* bare Mo(110) versus amorphous SiO2 with 4.1 OH per nm², initial uptake of bis(cyclopentadienyl)dihydridomolybdenum after the inhibitor aniline (100 Pa; a full layer wherever it stays), precursor at 10 Pa: transition-state theory on optB88-vdW//r2SCAN+rVV10 (no better than guessing on published processes) (remark: r2SCAN+rVV10 missed its lab check on sticking probabilities; first steps on ideal surfaces, not a film's selectivity; one patch of a glass that a learned potential made; the slab has a lower form; this approach missed its lab check on selectivity; uptake on Mo(110) is rough; uptake on SiO2 may be too high) decadic logarithm of the uptake rate ratio r(Mo(110))/r(SiO2) at 350 °C -12.6